First-principles data

When CoPd7 (space group I4/mmm) is calculated with MACE-MPA-0 (machine-learned potential), the volume per atom is 15.0 Å3/atom. We ran DFT (PBEsol) on Mn2CSb (space group P6_3/mmc) and found that its formation enthalpy is 0.07 eV per atom. When W8AlGa3 (space group Immm) is calculated with DFT (PBEsol), the volume per atom is 15.3 Å3/atom. We ran SCAN on Mo3Al5 (space group Fmm2) and found that its volume per atom is 15.3 Å3/atom. When Zn2CdO3 (space group Immm) is calculated with r2SCAN meta-GGA (remark: without LO-TO splitting), the highest optical phonon frequency at Γ is 473 cm^-1. We ran DFT-LDA on ZrPt2S5Se (space group P3m1) (remark: doubtful: the gap is so narrow that the bands may be inverted) and found that its m_e* is 0.45 m0. When Pd8Zn (space group I4/mmm) is calculated with DFT (PBEsol), the bulk modulus B is 197 GPa. When HfTe2Se (space group P2_1/m) is calculated with r2SCAN+rVV10, the DOS within ~0.4 eV of E_F is 0.228 states/eV per atom. When BaSi6N8O (space group Imm2) ((001) plane strained biaxially by -3.6%, remaining dimensions unchanged) is calculated with r2SCAN meta-GGA, the lowest zone-center optical phonon frequency (negative if imaginary) is 87.60 cm^-1, the orientationally averaged electronic relative permittivity ε_r,∞ is 3.992 and the n_avg (long-wavelength limit, mean over directions) is 1.998. We ran SevenNet-0 (machine-learned potential) on Mg6TiO8 (space group Fm-3m) (+1.5% uniaxial strain along [001]) and found that its lowest zone-center optical phonon frequency (negative if imaginary) is 151.3 cm^-1. We ran DFT (PBEsol) on V2CO (space group R3m) and found that its bulk modulus B is 236 GPa. When MoCu (space group P6_3/mmc) is calculated with HISS, the DOS within ~0.2 eV of E_F is 0.700 states/eV per atom and the average Fermi velocity is 3.783 10⁵ m/s.